{"formula": "gaseous Mo(NCMe)2", "case": "name: bis(acetonitrile)molybdenum", "xc": "B2GP-PLYP-D3(BJ)//ωB97X-D3(BJ)", "remark": "the singlet is spin-contaminated, so the true gap is probably about twice this", "singlet energy relative to the triplet (without ZPE) [eV]": 0.26}